First-principles data

According to optB86b-vdW, Ni2CuSi in P4/mmm has an electronic DOS in a window of about ±0.4 eV centered on the Fermi energy of 0.513 states/eV per atom.
According to DFT-r2SCAN, Al2GaN3 in P3m1 (under 1.5 GPa) has a softest optical mode frequency at q = 0 (negative if unstable) of 149.6 1/cm, an average lattice thermal conductivity at 300 K of 147.7 W m⁻¹ K⁻¹, a phonon thermal conductivity κ_ph in the plane normal to c at 300 K of 176.6 W m⁻¹ K⁻¹, a c-axis phonon thermal conductivity κ_ph at T = 300 K of 90.04 W m⁻¹ K⁻¹ and an isotropic average of the lattice thermal conductivity tensor at 300 K in the absence of isotopic disorder of 156.7 W m⁻¹ K⁻¹.
At the DFT-PBEsol level, SrCaNI in P63mc shows a computed minimum direct energy gap of 2.161 eV.
According to SG4, TiVMoCu in F-43m has an electronic DOS in a window of about ±0.2 eV centered on the Fermi energy of 1.221 states/eV per atom, a Fermi-surface average of v_F of 2.617 10⁵ m/s, a polycrystalline shear modulus in the Voigt-Reuss-Hill approximation of 57.15 GPa, a Young's modulus (Voigt–Reuss–Hill average) of 155.6 GPa, a c11 of 239.7 GPa and a c12 of 160.4 GPa.